DFT results

At the r²SCAN with HSE06 band edges level, ZrGe on SiGe(110) shows a φ_Bn of 0.584 eV and a φ_Bp of 0.451 eV.
According to r²SCAN+rVV10 with HSE06 band edges, a film of Fm3̄m Co₂MnGe(110) on C2/c ZrMo₂O₈(001) (remark: this method failed a lab check: a barrier's change between two metals on one substrate) has a φ_Bn of 0.646 eV and a φ_Bp of 3.68 eV.
At the r²SCAN+rVV10 with HSE06 band edges level, a film of Fd3̄m LiGa(110) on Pbcn AlTaO₄(010) (remark: this method failed a lab check: a barrier's change between two metals on one substrate) shows a φ_Bn of 0.919 eV and a φ_Bp of 4.06 eV.
At the r²SCAN with HSE06 band edges level, YSi on Si(111) shows a φ_Bn of 0.441 eV and a φ_Bp of 0.678 eV.
At the r²SCAN+rVV10 with HSE06 band edges level, a film of P6̄m2 WN(0001) on P3̄m1 Ag₂BaS₂(0001), lattice match 2 (remark: this method failed a lab check: a barrier's change between two metals on one substrate) shows a φ_Bn of 0.173 eV and a φ_Bp of 1.81 eV.
According to r²SCAN+rVV10 with HSE06 band edges, Pm-3m ScPt(110) on P-3m1 Tm2O2S(0001) (remark: this method failed a lab check: a barrier's change between two metals on one substrate; 4f levels left out) has a φ_Bn of 1.26 eV and a φ_Bp of 2.88 eV.
According to r²SCAN+rVV10 with HSE06 band edges, a film of P6/mmm YSi₂(112̄0) on Pnnm CaCl₂(100), lattice match 4 (remark: this method failed a lab check: a barrier's change between two metals on one substrate) has a φ_Bn of 2.42 eV and a φ_Bp of 4.62 eV.
At the r²SCAN with HSE06 band edges level, Ni deposited on Ge(110) shows a φ_Bn of 0.579 eV and a φ_Bp of 0.0735 eV. In the lab, Ni on Ge shows a Schottky barrier for electrons of 0.49 eV (300 K, n-type; average where reported values spread).